Calculated properties

According to r2SCAN+rVV10, the SO2 adsorption complex on clean Ir(111) (non-dissociative adsorption, θ = 0.98 nm⁻²) has a minimum S-Ir distance between adsorbate S and surface Ir of 2.27 Å, a minimum O-Ir distance between adsorbate O and surface Ir of 2.14 Å and a largest Δd(S-O) on adsorption of 0.098 Å.

According to r2SCAN+rVV10, H2S adsorbed on bare IrO2(110) (coverage 0.83 per nm², intact) (remark: the thin slab distorts; at best metastable, as a reacted form is lower in r2SCAN+rVV10) has a minimum S-Ir distance between adsorbate S and surface Ir of 2.31 Å and a largest Δd(S-H) on adsorption of 0.014 Å.